formula; symmetry; method; result
CrMg2Mn3S8; C2/m, no. 12; r2SCAN; "field gradient Vzz (Mg) 0.52 ×10²¹ V/m²; field gradient's asymmetry (Mg) 0.32; quadrupole coupling size (Mg) 2.51 MHz; highest NQR line (Mg) 0.738 MHz; field gradient Vzz (Cr) -1.56 ×10²¹ V/m²; field gradient's asymmetry (Cr) 0.18"
Pb2Rh3Se2; R-3m, no. 166; r2SCAN; "field gradient Vzz (Rh) -1.75 ×10²¹ V/m²; field gradient's asymmetry (Rh) 0.07; field gradient Vzz (Se) -4.86 ×10²¹ V/m²; field gradient's asymmetry (Se) 0.00"
C2H14N2Nd2O16S4; P21/c, no. 14; r²SCAN+rVV10; "field gradient Vzz (N) 2.53 ×10²¹ V/m²; field gradient's asymmetry (N) 0.19; quadrupole coupling size (N) 1.25 MHz; highest NQR line (N) 0.997 MHz; field gradient Vzz (C) 3.66 ×10²¹ V/m²; field gradient's asymmetry (C) 0.36"
CeLiS4Y; Imma, no. 74; r²SCAN+rVV10; "field gradient Vzz (Y) 1.41 ×10²¹ V/m²; field gradient's asymmetry (Y) 0.61"
B2CsNbO6; Pmn21, no. 31; r2SCAN; "field gradient Vzz (Cs) 3.50 ×10²¹ V/m²; field gradient's asymmetry (Cs) 0.75; quadrupole coupling size (Cs) 0.290 MHz; highest NQR line (Cs) 0.058 MHz; field gradient Vzz (Nb) -1.29 ×10²¹ V/m²; field gradient's asymmetry (Nb) 0.87"
Fr2K4Zn2O5; C2/m; r2SCAN; "field gradient Vzz (Fr) -25.8 ×10²¹ V/m²; field gradient's asymmetry (Fr) 0.41; field gradient Vzz (Zn) 20.3 ×10²¹ V/m²; field gradient's asymmetry (Zn) 0.28; quadrupole coupling size (Zn) 60.0 MHz; highest NQR line (Zn) 17.7 MHz"
VFe6Ge; P4/mmm; r2SCAN; "field gradient Vzz (V) 0.07 ×10²¹ V/m²; field gradient's asymmetry (V) 0.00; quadrupole coupling size (V) 0.091 MHz; highest NQR line (V) 0.020 MHz; field gradient Vzz (Ge) 0.71 ×10²¹ V/m²; field gradient's asymmetry (Ge) 0.00"
BaLa4Cr4TiO15; C2/c; r²SCAN+U; "field gradient Vzz (Ba) -2.38 ×10²¹ V/m²; field gradient's asymmetry (Ba) 0.05; quadrupole coupling size (Ba) 13.6 MHz; highest NQR line (Ba) 6.80 MHz; field gradient Vzz (Ti) -3.11 ×10²¹ V/m²; field gradient's asymmetry (Ti) 0.45"
Fe6MgP4; P-6m2, no. 187; r2SCAN; "field gradient Vzz (Mg) 0.28 ×10²¹ V/m²; field gradient's asymmetry (Mg) 0.05; quadrupole coupling size (Mg) 1.36 MHz; highest NQR line (Mg) 0.407 MHz"
AcHI2; R3m, no. 160; r²SCAN+rVV10; "field gradient Vzz (Ac) 13.8 ×10²¹ V/m²; field gradient's asymmetry (Ac) 0.00; field gradient Vzz (H) -0.32 ×10²¹ V/m²; field gradient's asymmetry (H) 0.00; quadrupole coupling size (H) 0.022 MHz; highest NQR line (H) 0.017 MHz"
Co2DyGe2; I4/mmm, no. 139; r2SCAN; "field gradient Vzz (Co) 2.20 ×10²¹ V/m²; field gradient's asymmetry (Co) 0.93; quadrupole coupling size (Co) 22.4 MHz; highest NQR line (Co) 4.35 MHz; field gradient Vzz (Ge) 7.89 ×10²¹ V/m²; field gradient's asymmetry (Ge) 0.07"
AgF8Na2Ti; Cmmm, no. 65; r2SCAN; "field gradient Vzz (Ti) 2.14 ×10²¹ V/m²; field gradient's asymmetry (Ti) 0.68; quadrupole coupling size (Ti) 12.8 MHz; highest NQR line (Ti) 2.60 MHz"
CsS2SeSn; P-1, no. 2; r²SCAN+rVV10; "field gradient Vzz (Se) 48.9 ×10²¹ V/m²; field gradient's asymmetry (Se) 0.97"
Hf2FeAl3; P63/mmc; r2SCAN; "field gradient Vzz (Al) -1.58 ×10²¹ V/m²; field gradient's asymmetry (Al) 0.14; quadrupole coupling size (Al) 5.61 MHz; highest NQR line (Al) 1.68 MHz"
LaRhZn; C2/m; r2SCAN; "field gradient Vzz (Zn) 3.75 ×10²¹ V/m²; field gradient's asymmetry (Zn) 0.03; quadrupole coupling size (Zn) 11.1 MHz; highest NQR line (Zn) 3.32 MHz"
O3-sodium ferrite; -; r²SCAN+U; "field gradient Vzz (O) -1.02 ×10²¹ V/m²; field gradient's asymmetry (O) 0.00; quadrupole coupling size (O) 0.630 MHz; highest NQR line (O) 0.189 MHz"
VO(SeO3); P21/c; r²SCAN+U; "field gradient Vzz (V) 5.21 ×10²¹ V/m²; field gradient's asymmetry (V) 0.11; quadrupole coupling size (V) 6.55 MHz; highest NQR line (V) 1.40 MHz; field gradient Vzz (Se) -35.0 ×10²¹ V/m²; field gradient's asymmetry (Se) 0.14"
C2Fe4GaZn; P-6m2, no. 187; r2SCAN; "field gradient Vzz (Zn) -4.50 ×10²¹ V/m²; field gradient's asymmetry (Zn) 0.00; quadrupole coupling size (Zn) 13.3 MHz; highest NQR line (Zn) 3.98 MHz; field gradient Vzz (Ga) -10.2 ×10²¹ V/m²; field gradient's asymmetry (Ga) 0.00"
LaPd4Cu2; I4/mmm; r2SCAN; "field gradient Vzz (La) -5.59 ×10²¹ V/m²; field gradient's asymmetry (La) 0.00; quadrupole coupling size (La) 27.9 MHz; highest NQR line (La) 5.97 MHz; field gradient Vzz (Pd) 10.6 ×10²¹ V/m²; field gradient's asymmetry (Pd) 0.24"
BaTa2O3(PO4)2; R-3m; r2SCAN; "field gradient Vzz (Ba) -1.81 ×10²¹ V/m²; field gradient's asymmetry (Ba) 0.00; quadrupole coupling size (Ba) 10.3 MHz; highest NQR line (Ba) 5.17 MHz; field gradient Vzz (Ta) -6.66 ×10²¹ V/m²; field gradient's asymmetry (Ta) 0.00"
FeIr6Ti; P4/mmm, no. 123; r2SCAN; "field gradient Vzz (Ti) -0.39 ×10²¹ V/m²; field gradient's asymmetry (Ti) 0.12; quadrupole coupling size (Ti) 2.34 MHz; highest NQR line (Ti) 0.501 MHz; field gradient Vzz (Fe) -0.81 ×10²¹ V/m²; field gradient's asymmetry (Fe) 0.95"
C2H8INS; P21/c, no. 14; r²SCAN+rVV10; "field gradient Vzz (N) 1.40 ×10²¹ V/m²; field gradient's asymmetry (N) 0.28; quadrupole coupling size (N) 0.694 MHz; highest NQR line (N) 0.569 MHz; field gradient Vzz (S) -23.4 ×10²¹ V/m²; field gradient's asymmetry (S) 0.67"
CeGdSe3; Pnma, no. 62; r²SCAN+rVV10; "field gradient Vzz (Gd) -5.63 ×10²¹ V/m²; field gradient's asymmetry (Gd) 0.46; quadrupole coupling size (Gd) 173 MHz; highest NQR line (Gd) 89.4 MHz"
AlCa2Ge4Zn3; P-4m2, no. 115; r2SCAN; "field gradient Vzz (Ca) 0.49 ×10²¹ V/m²; field gradient's asymmetry (Ca) 0.06; quadrupole coupling size (Ca) 0.488 MHz; highest NQR line (Ca) 0.104 MHz; field gradient Vzz (Al) -1.28 ×10²¹ V/m²; field gradient's asymmetry (Al) 0.00"